Calculated properties

With r²SCAN, we obtain for BiInO$_{4}$ (P2/c, #13) a net magnetic moment μ of 0.00 Bohr magnetons per atom. Calculations on MgPd$_{8}$H$_{6}$ (P$\bar{1}$, #2) with r²SCAN yield a net magnetic moment μ of 0.00 Bohr magnetons per atom. Calculations on SrCu4F12 (Immm) with r2SCAN+U yield a net magnetic moment μ of 0.00 Bohr magnetons per atom. Calculations on LiCuIn$_{2}$Te$_{4}$ (I$\bar{4}$, #82) with r²SCAN yield a net magnetic moment μ of 0.00 Bohr magnetons per atom. With r2SCAN+rVV10, we obtain for Bi(N$_{3}$)$_{3}$ (P$\bar{1}$, #2) a net magnetic moment μ of 0.00 Bohr magnetons per atom. With r2SCANh, we obtain for wurtzite-kesterite Ag$_{2}$ZnSiS$_{4}$ a net magnetic moment μ of 0.00 Bohr magnetons per atom. Calculations on Cu$_{2}$CdSiTe$_{2}$Se$_{2}$ (C2, #5) with r2SCAN+rVV10 yield a net magnetic moment μ of 0.00 Bohr magnetons per atom. Calculations on Ba$_{3}$PbO$_{4}$ (Pmn2$_{1}$, #31) with r²SCAN yield a net magnetic moment μ of 0.00 Bohr magnetons per atom. With r²SCAN, we obtain for Ce$_{2}$Ni$_{21}$B$_{6}$ (Fm$\bar{3}$m, #225) a net magnetic moment μ of 0.00 Bohr magnetons per atom. Calculations on Pd$_{3}$SnP$_{16}$F$_{48}$ (R3m, #160) with r2SCAN+rVV10 (remark: the magnetic order is undecided) yield a net magnetic moment μ of 0.03 Bohr magnetons per atom. Calculations on Pb$_{4}$MnSn$_{11}$Te$_{16}$ (Cm, #8) with r2SCAN+rVV10 yield a net magnetic moment μ of 0.00 Bohr magnetons per atom. With GGA-PBEsol, we obtain for ScZr5N4 (C2/m) a net magnetic moment μ of 0.00 Bohr magnetons per atom. With r2SCAN+U, we obtain for CaV$_{2}$O$_{4}$ (P2$_{1}$/c, #14) a net magnetic moment μ of 0.00 Bohr magnetons per atom. With HSEsol, we obtain for HgCd7In16Br32 (C2/m) a net magnetic moment μ of 0.00 Bohr magnetons per atom. With r2SCAN+U, we obtain for Pb$_{2}$Bi$_{2}$NiTi$_{3}$O$_{12}$ (P1, #1) a net magnetic moment μ of 0.00 Bohr magnetons per atom. Calculations on LiCaAlN$_{2}$ (P2$_{1}$/c, #14) with r²SCAN yield a net magnetic moment μ of 0.00 Bohr magnetons per atom. With r2SCAN+rVV10, we obtain for BiIn$_{7}$Se$_{20}$ (Cm, #8) a net magnetic moment μ of 0.00 Bohr magnetons per atom. With r²SCAN, we obtain for GdNbO4 (C2/c) a net magnetic moment μ of 0.00 Bohr magnetons per atom. With r²SCAN, we obtain for Ti$_{4}$ZnAl$_{5}$ (P4/m, #83) a net magnetic moment μ of 0.00 Bohr magnetons per atom. With r2SCAN+rVV10, we obtain for Y$_{5}$BiTe$_{5}$ (Cm, #8) a net magnetic moment μ of 0.00 Bohr magnetons per atom. Calculations on kappa-phase Zr$_{9}$Re$_{4}$B with r²SCAN yield a net magnetic moment μ of 0.00 Bohr magnetons per atom. Calculations on La$_{10}$Te$_{19}$ (P4$_{2}$/n, #86) with r2SCAN+rVV10 yield a net magnetic moment μ of 0.00 Bohr magnetons per atom. With r2SCANh, we obtain for TlSr$_{20}$Au$_{7}$O$_{32}$ (I$\bar{4}$2m, #121) a net magnetic moment μ of 0.00 Bohr magnetons per atom. Calculations on Ta$_{18}$WGe$_{11}$ (C2, #5) with r²SCAN yield a net magnetic moment μ of 0.00 Bohr magnetons per atom.